crystal	symmetry	method	real part of the dielectric function at 633 nm	imaginary part of the dielectric constant at a wavelength of 633 nm
orthorhombic Y-Mg-Rh compound YMg$_{4}$Rh	Pmma	DFT (r2SCAN)	-8.6	14
monoclinic Ba-Ga-Al compound Ba$_{2}$Ga$_{2}$Al$_{3}$	C2/m	DFT (r2SCAN)	3.7	21
tetragonal Y-Nb-Ru compound YNb$_{2}$Ru$_{2}$	I4/mmm	DFT (r2SCAN)	7.0	21
orthorhombic Y-Pd-Al compound YPdAl$_{4}$	Cmcm	DFT (r2SCAN)	-2.3	26
tetragonal Sr$_{2}$La$_{4}$P$_{3}$O$_{2}$	I4/mmm	r²SCAN+rVV10	5.3	5.0
orthorhombic Zr-V-Mo compound ZrV$_{5}$Mo$_{6}$	Immm	DFT (r2SCAN)	-2.2	29
tetragonal Sc-Ni-Sn compound ScNi$_{4}$Sn$_{6}$	I$\bar{4}$2m	DFT (r2SCAN)	2.9	27
cubic Nb-Fe-Cu compound NbFe$_{4}$Cu	F$\bar{4}$3m	DFT (r2SCAN)	0.06	29
hollandite KRu$_{4}$O$_{8}$	-	DFT (r2SCAN)	2.0	6.5
hexagonal Zr-Cd-Pb compound Zr$_{5}$CdPb$_{3}$	P6$_{3}$/mcm	DFT (r2SCAN)	3.7	19
cubic magnesium titanium nitride (MgTi$_{3}$N)	Pm$\bar{3}$m	DFT (r2SCAN)	5.2	24
monoclinic Pd-Pt-Bi compound Pd$_{4}$PtBi$_{2}$	C2/m	DFT (r2SCAN)	-5.6	21